Simulation summary

Th5Si4(302) (P41212) / DFT (r2SCAN) (remark: perhaps lowered by a distortion) / surface energy: 1.33 J/m2
ZrVCo(011) (Amm2) / DFT (r2SCAN) / surface energy: 2.26 J/m2
Co2Pd3(01-12) (R-3m) / DFT (r2SCAN) / surface energy: 1.60 J/m2
NiRh3Zn4(104) (P4/mmm), no spin / DFT (r2SCAN) / surface energy: 1.87 J/m2
LaAl4(112) (I4/mmm) / r2SCAN+rVV10 / surface energy: 0.91 J/m2
As2SeS2(10-17) (R-3m) / r2SCAN+rVV10 (remark: perhaps lowered by a distortion) / surface energy: 0.20 J/m2
ZrHg(101) (P4/mmm) / r2SCAN+rVV10 / surface energy: 1.61 J/m2
Li4MgHg(10-12) (P-3m1) / DFT (r2SCAN) / surface energy: 0.64 J/m2
ZrTiPd (Amm2), (001) surface / r2SCAN+rVV10 / surface energy: 1.98 J/m2
Ti6GaSn(0001) (P-6m2) / DFT (PBEsol) / surface energy: 1.90 J/m2
Li2BaMg2Si2 (R-3m), (0001) surface / r2SCAN+rVV10 / surface energy: 0.86 J/m2
Nb5Si3 (I4/mcm), (100) surface / DFT (r2SCAN) / surface energy: 2.66 J/m2
TlHgSe(11-1) (P21/c) / DFT (r2SCAN) / surface energy: 0.15 J/m2
NbRh(111) (P2/m) / DFT (r2SCAN) / surface energy: 2.21 J/m2
La2AgN(101) (Cmcm) / DFT (r2SCAN) (remark: perhaps lowered by a distortion) / surface energy: 0.88 J/m2
Sr8LaZr7O24(02-1) (P-1) / DFT (r2SCAN) / surface energy: 1.10 J/m2